DFT results

| Formula | Functional | Remark | Δ_rE for separately adsorbed species [eV] |
|---|---|---|---|
| CH3C(C)CHC(CH3)CHO* + O* → CH3C(C)CHC(CH3)CO* + OH* step on the (0001) surface of Ru | rev-vdW-DF2 | not checked against measurements | 0.04 |
| MoHOCl2* + H* → MoOCl2* + H2* step on the (110) surface of Mo | optB88-vdW//rev-vdW-DF2 | this method puts whole depositions too far uphill; a pose with a barely broken bond is lower | 0.83 |